Task: estimate the HISS result for Mn2O8WZr in Cmmm (remark: not the ground state).
Answer: computed bandgap 3.21 eV

Q: What does r²SCAN give for the (1 1 0) AlMnSi surface in I4mm (10.6 Å film) (remark: doubtful)?
A: The largest single-site spin moment (m_max) is 2.533 Bohr magnetons.

Q: What does mTASK give for a neutral vacant Si site in Co3GeNiSi in Pmn21 (24-atom cell)?
A: The DOS near EF (about ±0.4 eV) is 0.597 states/eV per atom, the spin polarization near the Fermi level is -47.80 %, the total spin moment per cell is 17.55 Bohr magnetons and the largest single-site spin moment (m_max) is 1.882 Bohr magnetons.

Task: estimate the r²SCAN result for Au3Cu3Y8Zn2 in I4/mmm.
Answer: calculated density 7.611 g/cc, average nearest-neighbor distance ⟨dNN⟩ 3.038 Å, cell parameter a 5.008 Å, lattice constant c 28.25 Å, average distance between Au and its 8 nearest neighbours 3.060 Å and average distance between Cu and its 8 nearest neighbours 3.061 Å

Task: estimate the PBEsol result for Al6CuNiPt2 in P3m1.
Answer: lowest zone-centre optic mode frequency (negative when imaginary) 71.65 cm⁻¹

Task: estimate the PBEsol result for Co2FePd2Pt in Cm.
Answer: calculated density 12.36 g/cc, average nearest-neighbor distance ⟨dNN⟩ 2.498 Å, cell parameter a 25.66 Å, b 2.666 Å, lattice constant c 4.637 Å and β (conventional cell) 99.82 °

Q: What does r²SCAN give for the (1 0 0) Mg2S2SeZn surface in Cmc21 (6.0 Å film)?
A: The VBM depth below vacuum is 5.94 eV.

Task: estimate the BLYP result for the (1 0 0) Si4W3 surface in I4/mmm (4.8 Å film).
Answer: computed bandgap 0.00 eV

Task: estimate the HSE06 result for a Li substitutional on Al (site 2 of 3) in aluminum tetraoxycarbide in Cmc21 (1 in 24).
Answer: computed widest DOS gap near the Fermi level EF 3.743 eV and computed energy gap between occupied and unoccupied states 1.252 eV

Task: estimate the HSE06 result for the (100) surface of HfV2P in Cmcm (8.3 Å film).
Answer: electron work function 3.43 eV

Task: estimate the MACE-MPA-0 (machine-learned potential) result for the (1 1 0) Pd3Pt5 surface in P4/mmm (3.9 Å film).
Answer: surface energy per unit area 1.77 J m⁻²

Q: What does r²SCAN give for AgCl5Na4 in R-3m?
A: The computed bandgap is 3.61 eV.

Q: What does r²SCAN give for a neutral vacant Mg site in CrGaMgS4 in Imma (28-atom cell)?
A: The mean outward relaxation of the nearest neighbours around the defect is -0.006 Å and the maximum atomic displacement in the host lattice is 0.114 Å.

Q: What does MS-B86bl give for BaRh3Ge2 in P6/mmm?
A: The mean atomic volume is 18.2 Å^3/atom.

Task: estimate the TASK result for the (10-11) PtV4 surface in R-3m (3.5 Å film).
Answer: DOS near EF (about ±0.2 eV) 1.033 states/eV per atom

Q: What does HSE06 give for a Ni substitutional on Bi in Ba2BiO6Ta in C2/m (1 in 4)?
A: The energy of substitution is 0.25 eV.

Q: What does r2SCAN+rVV10 give for BrCa2FeO3 in P4/nmm (remark: not the ground state)?
A: The formation energy per atom is -2.56 eV/atom.

Q: What does HSE06 give for a (100) surface slab of La2Pd2Sn (about 12 Å thick (on the ordered crystal's own axes), with Lu for the outermost La)?
A: The DOS near EF (about ±0.2 eV) is 0.358 states/eV per atom.

Task: estimate the r2SCAN+D3(BJ)+SOC result for a neutral vacant Al site (next to 4 Al, 2 Ir and 6 Pt) in Al3IrPt2 in I4/mmm (24-atom cell, from the pure elements) (remark: doubtful: it includes the strain energy of another functional's geometry).
Answer: formation enthalpy 1.88 eV

Task: estimate the SevenNet-l3i5 (machine-learned potential) result for AsNiZn in P4/nmm.
Answer: c44 22.66 GPa, Poisson's ratio (Voigt–Reuss–Hill average) 0.413, longitudinal sound speed in the polycrystalline material 4.007 km/s, aggregate shear-wave velocity VS 1.546 km/s and Debye temperature from elastic wave velocities 212.7 K

Q: What does HSE06 give for a (10-11) surface slab of CCr2Pd2 (about 7 Å thick (on the ordered crystal's own axes), with Ti for the outermost Cr)?
A: The computed bandgap is 0.00 eV.

Q: What does evGW0@r2SCAN give for Br4HgInPbTl in Cm?
A: The computed bandgap is 2.57 eV.

Q: What does HSE06 give for the (10-10) CoIr surface in P-3m1 (4.6 Å film)?
A: The DOS near EF (about ±0.2 eV) is 0.562 states/eV per atom, the spin polarization near the Fermi level is 3.08 % and the largest single-site spin moment (m_max) is 2.243 Bohr magnetons.

Task: estimate the HSE06 result for Pb6S2SeTe3 in C2/m.
Answer: computed widest DOS gap near the Fermi level EF 1.012 eV and computed energy gap between occupied and unoccupied states 1.012 eV

Task: estimate the r²SCAN result for a Pb substitutional on Tl in Pd2Se3Tl in P-3m1 (1 in 6).
Answer: energy of substitution 0.31 eV

Q: What does BLYP give for the (10-10) surface of Y4AuCu2Zn in R-3m (4.3 Å film)?
A: The electron work function is 1.95 eV.

Task: estimate the r²SCAN result for Li2Na2P2Sr in R-3m.
Answer: cell parameter a 4.451 Å and lattice constant c 25.54 Å

Q: What does PBEsol give for the (101) surface of Ta2Rh2In in I4/mmm (9.3 Å film)?
A: The surface energy per unit area is 2.45 J m⁻².

Q: What does HISS give for Cl3FrTl in Fm-3m?
A: The computed minimum direct energy gap is 2.999 eV and the hole effective mass (harmonic mean over directions) is 0.553 mₑ.

Task: estimate the r²SCAN result for a neutral vacant Pd site (site 4 of 5) in Pd14ScZn in P4/mmm (32-atom cell, from the pure elements).
Answer: formation enthalpy 1.19 eV

Q: What does HSE06 give for the (0 0 1) Hf4N4Sc surface in I4/m (6.7 Å film)?
A: The DOS near EF (about ±0.2 eV) is 0.328 states/eV per atom.

Q: What does r2SCAN+rVV10 give for a neutral vacant Ge site (next to 3 Te) in Bi2Ge2STe4 in R3m (36-atom cell)?
A: The computed widest DOS gap near the Fermi level EF is 0.641 eV and the computed energy gap between occupied and unoccupied states is 0.000 eV.